formula & symmetry & case & theory & remark & specific surface energy [J m-2] & expt. \\
\hline
Ga3PAs2 & P3m1 & (11-20) surface, 7.9 Å film & PBEsol & - & 0.72 & - \\
Ga2CO & P3m1 & (11-20) surface, 8.3 Å film & PBE+D3 & doubtful: it includes the strain energy of another functional's geometry & 1.53 & - \\
hexagonal AlAg(11$\bar{2}$0) surface & #187 & 8.8 Å thick film & EAM (force field) & - & 1.12 & - \\
tetragonal FeAgAs(001) surface & #129 & 6.0 Å thick film & PBEsol & doubtful & 0.87 & - \\
tetragonal SnSrP(100) surface & #129 & 10.8 Å thick film & PET-MAD-S 1.6 (machine-learned potential) & - & 0.76 & - \\
trigonal Sn$_3$CuAu$_2$(10$\bar{1}$0) surface & #164 & 11.1 Å thick film & PET-MAD-S 1.6 (machine-learned potential) & - & 0.75 & - \\
rhombohedral silicon carbide(11$\bar{2}$0) surface & #166 & 6.2 Å thick film & PBE & - & 2.35 & SiC (hexagonal, P63mc): mean surface energy 3 J/m² \\
trigonal MoSiC$_2$(11$\bar{2}$0) surface & #156 & 6.2 Å thick film & PBEsol & - & 2.13 & - \\
orthorhombic ordered GaAs$_{0.4}$Sb$_{0.6}$(100) surface & #44 & 6.3 Å thick film & PBEsol & - & 0.62 & - \\
B2 MnNi(110) surface & - & 10.3 Å thick film & MACE-MPA-0 (machine-learned potential) & - & 1.71 & - \\
orthorhombic silicon dioxide(010) surface & #33 & 7.1 Å thick film & PBE & doubtful: it includes the strain energy of another functional's geometry & 1.82 & SiO2 (phase not stated): mean surface energy 0.287 J/m² \\
perovskite MgGeO3 & Pnma & (100) surface, 10.3 Å film & rigid-ion Morse (force field) & - & 1.87 & - \\
hcp Ru & P63/mmc & (10-10) surface, 7.1 Å film & PBE & - & 2.96 & - \\
tetragonal yttrium nickel borocarbide(100) surface & #139 & 5.3 Å thick film & PET-MAD-S 1.6 (machine-learned potential) & - & 2.31 & - \\
HfVSi4 & Amm2 & (010) surface, 5.4 Å film & PBE & - & 1.79 & - \\
Co & Fm-3m & (111) surface, 10.2 Å film & PBE & - & 2.10 & Co (Fm-3m): mean surface energy 2.282 J/m² (high temperature, near melting point) \\